First-principles data

compound & space group & observed & method & remark & result \\
\hline
AlSiCN & P3m1 & - & PBEsol, Reuss's bound at 300 K & - & bulk modulus in the Reuss approximation at 300 K calculated with the PBEsol functional 203.1 GPa \\
ordered Cs$_{0.5}$Rb$_{0.5}$O & Pmmn & - & DFT-r2SCAN & - & net magnetic moment μ 0.0 μ_B/atom \\
TaMgCO & P4/nmm & - & r2SCAN+rVV10 & - & computed VBM–CBM gap 0.0 eV \\
Al$_{3}$TiZrSc & R$\bar{3}$m & - & DFT-r2SCAN & - & maximum local moment m$_{max}$ 0.78 μB; net magnetization 0.15 T; magnitude of the spin polarization at the Fermi level 12 % \\
Li4PdH4 & I4/mmm & - & DFT-PBEsol & - & resistivity ρ at 300 K 24 μΩ·cm \\
TaGa$_{2}$N$_{2}$ & P6$_{3}$/mmc & - & r2SCAN+rVV10 & - & hyperbolic bandwidth 0.00 eV; chroma C* 15; perceptual lightness L* 83; a* -2; CIE b* 15; lowest principal plasma energy 2.51 eV \\
AlZn & P4/mmm & - & DFT-r2SCAN & - & atomic volume 15 Å^3/atom \\
TiCaLi$_{2}$O$_{4}$ & I$\bar{4}$2m & - & DFT-r2SCAN & - & high-frequency dielectric constant ε$_{∞}$ (r2SCAN) 3.52 \\
YPb$_{2}$SbO$_{6}$ & Fm$\bar{3}$m & - & DFT-r2SCAN & - & m$_{h}$* along the heaviest direction 1.86 m0; energy separation between the highest and second-highest valence bands at the VBM k-point 0.04 eV; smallest vertical gap to the next band up among states near the conduction band edge 1.76 eV; minimum splitting between the top two valence bands near the VBM 0.00 eV \\
La$_{2}$IO$_{6}$Cl & P1 & - & DFT-r2SCAN & - & formation energy from the elements -2.1 eV per atom \\
LuRb$_{3}$F$_{6}$ & P2$_{1}$/c & - & DFT-r2SCAN & - & computed smallest valence-to-conduction band separation at the same k-point 6.03 eV \\
HfCs$_{2}$F$_{6}$ & Fm$\bar{3}$m & - & DFT-r2SCAN & without LO-TO splitting & maximum zone-center phonon frequency (no LO-TO splitting) 586 1/cm \\
PSSe$_2$Tl & No. 71 & - & DFT-r2SCAN & - & computed smallest valence-to-conduction band separation at the same k-point 1.40 eV \\
SnSiF6 & P1 & - & DFT-r2SCAN & - & formation energy from the elements -3.0 eV per atom \\
YLiSbAs & P4/nmm & - & DFT-r2SCAN & - & atomic volume 22 Å^3/atom \\
C$_3$UZr$_2$ & No. 71 & - & DFT-r2SCAN & - & net magnetic moment μ 0.0 μ_B/atom \\
Sn$_{4}$Pd$_{8}$MnLu$_{3}$ & Pm$\bar{3}$m & - & a learned potential, quasi-harmonic to first order, on a structure that the potential relaxed and DFT didn't & - & direction-averaged linear CTE at 300 K (MLIP) 16.2 ppm/K; average coefficient of linear thermal expansion between 300 and 1000 K from a machine-learned interatomic potential 16.4 ppm/K; Grüneisen γ (300 K, ML potential) 2.83; thermal pressure coefficient at 300 K from a machine-learning potential 6.46 MPa/K; lattice thermal expansion coefficient (1/a)(da/dT) at 300 K with an ML potential 16.2 ppm/K; b-axis CTE at 300 K (ML potential) 16.2 ppm/K \\
Pd$_{3}$Ba$_{2}$Ge$_{5}$ & Ibam & - & DFT-PBEsol & - & mean linear thermal expansion coefficient at 300 K (full QHA, PBEsol) 18.2 ppm/K; fraction of the positive thermal expansion canceled by negative-Grüneisen modes at 300 K (PBEsol) 0.0 %; mismatch in average coefficient of linear thermal expansion (CLTE) at 300 K against a reference of 21 × 10⁻⁶/K (PBEsol) 4.7 ppm/K \\
Ni$_{2}$LuSi$_{2}$ & I4/mmm & - & r2SCAN, from the optical spectrum & - & free-carrier plasma frequency ω$_{p}$ 5.22 eV \\
RhCu$_{2}$RbBr$_{6}$ & P$\bar{3}$1m & - & r2SCAN+rVV10 & - & net magnetic moment μ 0.0 μ_B/atom \\
PbPd$_{6}$MgB & F$\bar{4}$3m & - & DFT-r2SCAN & - & theoretical density 10.65 g/cm³; energy above the convex hull of competing phases 2 meV/atom; crystal binding energy relative to isolated atoms 4.37 eV per atom; electronic density of states at the Fermi level N(E$_{F}$) 0.48 per eV per atom \\
tetragonal TiPbO$_{3}$ & P4mm & density 7.82 g/cm³ (macedonite, tetragonal perovskite) & DFT-HSE06 & - & computed smallest valence-to-conduction band separation at the same k-point 3.96 eV; theoretical density 7.41 g/cm³; energy above the convex hull of competing phases -15 meV/atom \\
Ga$_{4}$GeS$_{4}$ & Pa$\bar{3}$ & - & r2SCAN+rVV10 & - & lowest zone-centre optical mode frequency 65 1/cm; highest zone-centre vibrational frequency including the LO shift 376 1/cm; Pekar factor 1/ε$_{∞}$ − 1/ε_0 0.0430 \\
CsAsO2 & Cc & - & r2SCAN+rVV10 & - & net magnetic moment μ 0.0 μ_B/atom \\
Zn$_{2}$NH$_{2}$F$_{3}$ & C2 & - & r2SCAN, of the electrons alone, at long wavelengths & - & refractive index anisotropy (Δn) 0.061; refractive index (RI) 1.642 \\
InCs$_{3}$Se$_{3}$ & P6$_{3}$/m & - & DFT-r2SCAN & - & formation energy from the elements -1.2 eV per atom \\
HfO$_{2}$ & Pnma & HfO2 (phase not stated): density 10.2 g/cm³, cohesive energy 7.98 eV per atom (atomization enthalpy at 298 K, from measured heats, thermochemical cycle) & DFT-r2SCAN & - & theoretical density 8.29 g/cm³; energy above the convex hull of competing phases 136 meV/atom; crystal binding energy relative to isolated atoms 7.68 eV per atom \\
Pd$_{6}$Er$_{2}$Li & Fm$\bar{3}$m & - & DFT-r2SCAN & - & formation energy from the elements -0.8 eV per atom \\
TlCsO & C2/m & - & r2SCAN+rVV10 & - & theoretical density 7.13 g/cm³; energy above the convex hull of competing phases -98 meV/atom; crystal binding energy relative to isolated atoms 3.13 eV per atom \\
KNbO3 & R-3 & - & DD-RSH-CAM with spin-orbit coupling & - & computed VBM–CBM gap 7.4 eV \\
IrAuTe$_{4}$ & P2/m & - & r2SCAN+D4 & - & net magnetic moment μ 0.0 μ_B/atom \\
LuO$_{2}$H & P2$_{1}$/m & - & DFT-PBE & - & net magnetic moment μ 0.0 μ_B/atom \\